Calculated properties

r2SCAN gives PdSi4P4 in P1, No. 1 a ρ × λ (worst axis) of 683 ×10⁻¹⁶ Ω m².